r²SCAN run on AgCuF6 (P312) finished: modulus of rigidity = 37.6 GPa, E = 96.5 GPa, lateral contraction ratio ν = 0.29, mass density = 5.00 g/cm³, inverse volume compressibility = 73.5 GPa, elastic anisotropy (universal index) = 1.2